| compound | case | method | remark | result |
|---|---|---|---|---|
| amorphous InGaZnO4 of low density (5.53 g/cm³) | In atom (bonded to 5 O; 3.73 Å from the defect) at an O vacancy holding one H (charge -1; as H on metal; the missing O was bonded to 3 In and 1 Zn; nearest metals Zn at 2.1 Å, In at 2.3 Å, In at 2.5 Å, In at 2.5 Å and In at 2.8 Å) | LAK on r2SCAN geometries | such values missed their lab check, which had only other elements; a learned potential made the glass; it may ionize in a larger cell; metals trap two of the electrons, and in HSE06 such forms are almost never as stable as charge +1 | ¹¹⁵In quadrupole coupling C_Q (eQV_zz/h) 113 MHz |
| non-crystalline In-Ga oxide of metal composition In:Ga = 2:1 | In atom (bonded to 6 O; 3.22 Å from the defect) at an O vacancy (charge +2; the missing O was bonded to 2 In and 1 Ga; nearest metals Ga at 2.6 Å, In at 2.6 Å, In at 2.8 Å, In at 3.2 Å and In at 3.4 Å) | LAK on r2SCAN geometries | such values missed their lab check, which had only other elements; a learned potential made the glass; includes a lasting rearrangement of the glass; the sign means little, as η is near 1 | ¹¹⁵In quadrupole coupling C_Q (eQV_zz/h) -192 MHz |
| amorphous In-Ga-Zn oxide (In:Ga:Zn = 3:2:1) | In atom (bonded to 5 O; 3.13 Å from the defect) at an O vacancy (charge 0; the missing O was bonded to 1 In, 1 Ga and 1 Zn; nearest metals Zn at 1.5 Å, Ga at 1.7 Å, In at 2.5 Å, In at 3.1 Å and Ga at 3.4 Å) | LAK on r2SCAN geometries | such values missed their lab check, which had only other elements; a learned potential made the glass | ¹¹⁵In quadrupole coupling C_Q (eQV_zz/h) -398 MHz |
| amorphous In-Zn oxide (In:Zn = 2:1) | In atom (bonded to 5 O; to 6 O without the defect; 2.51 Å from the defect) at an O vacancy (charge +2; the missing O was bonded to 4 In and 1 Zn; nearest metals Zn at 2.3 Å, In at 2.4 Å, In at 2.4 Å, In at 2.5 Å and In at 2.8 Å) | DFT-r2SCAN | such values missed their lab check, which had only other elements; a learned potential made the glass; includes a lasting rearrangement of the glass | ¹¹⁵In quadrupole coupling C_Q (eQV_zz/h) -296 MHz; η_Q 0.49 |
| amorphous In-Zn oxide (In:Zn = 5:1) | In atom (neighbours O at 2.02, 2.05, 2.11, 2.22 and 2.23 Å; nearest metal In at 3.26 Å; 2.85 Å from the defect) at interstitial H (charge +1; as a hydroxyl; nearest metals In at 2.6 Å, In at 2.8 Å, In at 2.9 Å, In at 2.9 Å and In at 3.1 Å) | HSE06 on r2SCAN geometries | such values missed their lab check, which had only other elements; a learned potential made the glass | ¹¹⁵In quadrupole coupling C_Q (eQV_zz/h) 275 MHz; η_Q 0.65 |
| amorphous In2O3 | In atom (bonded to 4 O; to 5 O without the defect; 2.31 Å from the defect) at an O vacancy with one H 2.6 Å away (charge -1; as H on metal; the missing O was bonded to 4 In; the metals nearest to the vacant site are In at 1.8 Å, In at 2.1 Å, In at 2.3 Å, In at 3.0 Å and In at 3.9 Å) | LAK on r2SCAN geometries | such values missed their lab check, which had only other elements; a learned potential made the glass; it may ionize in a larger cell; metals trap two of the electrons, and in HSE06 such forms are almost never as stable as charge +1 | ¹¹⁵In quadrupole coupling C_Q (eQV_zz/h) -147 MHz |
| non-crystalline In-Ga oxide of metal composition In:Ga = 1:5 | In atom (bonded to 5 O; to 6 O without the defect; 3.52 Å from the defect) at an O vacancy holding one H (charge -1; as H on metal; the missing O was bonded to 3 Ga; nearest metals Ga at 2.0 Å, Ga at 2.2 Å, Ga at 2.2 Å, Ga at 3.4 Å and In at 3.5 Å) | HSE06 on r2SCAN geometries | such values missed their lab check, which had only other elements; a learned potential made the glass; it may ionize in a larger cell; metals trap two of the electrons, and in HSE06 such forms are almost never as stable as charge +1 | ¹¹⁵In quadrupole coupling C_Q (eQV_zz/h) 189 MHz |
| amorphous In-Ga oxide (In:Ga = 3:1) | In atom (bonded to 5 O; 2.90 Å from the defect) at interstitial H (charge +1; as a hydroxyl; nearest metals In at 2.6 Å, Ga at 2.6 Å, Ga at 2.7 Å, In at 2.9 Å and In at 2.9 Å) | LAK on r2SCAN geometries | such values missed their lab check, which had only other elements; a learned potential made the glass | ¹¹⁵In quadrupole coupling C_Q (eQV_zz/h) -99 MHz |
| non-crystalline In-Ga oxide of metal composition In:Ga = 1:1 | In atom (bonded to 6 O; 3.38 Å from the defect) at an O vacancy holding one H (charge -1; as H on metal; the missing O was bonded to 2 In and 2 Ga; nearest metals Ga at 1.9 Å, In at 2.1 Å, In at 2.2 Å, Ga at 2.3 Å and Ga at 3.6 Å) | DFT-r2SCAN | such values missed their lab check, which had only other elements; a learned potential made the glass; metals trap two of the electrons, and in HSE06 such forms are almost never as stable as charge +1; the sign means little, as η is near 1 | ¹¹⁵In quadrupole coupling C_Q (eQV_zz/h) 192 MHz; η_Q 0.98 |
| amorphous mixed oxide of indium, gallium and zinc in the atomic proportions 3:1:1 | In atom (bonded to 6 O; 2.49 Å from the defect) at interstitial H (charge -1; as a hydroxyl; nearest metals Zn at 2.3 Å, In at 2.4 Å, In at 2.5 Å, In at 3.0 Å and In at 3.2 Å) | DFT-r2SCAN | such values missed their lab check, which had only other elements; a learned potential made the glass; it may ionize in a larger cell; metals trap two of the electrons, and in HSE06 such forms are almost never as stable as charge +1 | ¹¹⁵In quadrupole coupling C_Q (eQV_zz/h) -169 MHz; η_Q 0.35 |
| amorphous mixed oxide of indium, gallium and zinc in the atomic proportions 10:1:1 | In atom (bonded to 6 O; 3.78 Å from the defect) at interstitial H (charge -1; as a hydroxyl; nearest metals In at 2.7 Å, In at 2.8 Å, In at 2.8 Å, In at 3.0 Å and In at 3.0 Å) | DFT-r2SCAN | such values missed their lab check, which had only other elements; a learned potential made the glass; metals trap two of the electrons, and in HSE06 such forms are almost never as stable as charge +1; includes a lasting rearrangement of the glass | ¹¹⁵In quadrupole coupling C_Q (eQV_zz/h) 359 MHz; η_Q 0.20 |